Formula & Symmetry & Case & Theory & V/N [Å³/atom] \\
\hline
Al$_{6}$PNAs$_{4}$ & No. 25 & - & DFT-PBEsol & 19.9 \\
MgZn$_{2}$O$_{3}$ & No. 186 & - & PET-OMat-S (machine-learned potential) & 12.3 \\
HfSnSe4 & P-3m1 & at 3 GPa & CHGNet 0.3.0+D3(BJ) (machine-learned potential) & 22.9 \\
PbHfO$_{2}$S & No. 123 & - & DFT-PBE & 17.6 \\